Formula; Space group; Case; Functional; Remark; Mean Fermi velocity [10⁵ m/s]
CrB-type calcium monosilicide; Cmcm; at 8 GPa; WC; doubtful; 3.449
ZnIn2; Fm-3m; on the lattice of AuIn2; WC; doubtful; 13.74
NiAs-type titanium arsenide; P63/mmc; -; WC+SOC; doubtful; 2.711
Ti-Nb-Mo-Al compound TiNbMoAl; F-43m; -; DFT (LDA); -; 2.216
Ag-Cu-In compound Ag2CuIn; I-4m2; on the lattice of Ag2CuAl; DFT-PBE; doubtful; 11.09
CuAl; R-3m; -; DFT-PBEsol; doubtful; 7.724
Nb-Cu compound NbCu; P63/mmc; -; DFT-PBEsol; -; 2.880
Ir-Sn compound IrSn2; Fm-3m; -; DFT-r2SCAN; doubtful; 8.140
Cd-Ag compound CdAg; Pm-3m; -; DFT-PBEsol; doubtful; 14.60
AuCu3-type YIn3; Pm-3m; at 4 GPa; DFT-PBEsol; doubtful; 6.906
CaCuSe2 (calcium copper selenide); P4/mmm; -; revPBE; -; 6.884
D022 vanadium trialuminide; -; -; DFT-PBEsol; -; 2.139